Computed values

tetragonal AlW2V3 [P4/mmm]
functional: TM
electronic density of states near the Fermi level (within about 0.2 eV): 0.753 states/eV per atom

monoclinic PdCu3Ca2Ge2P2 [C2], ε_biax = +0.8% in the (001) plane
functional: SevenNet-0 (machine-learned potential)
volume: 17.2 Å3/atom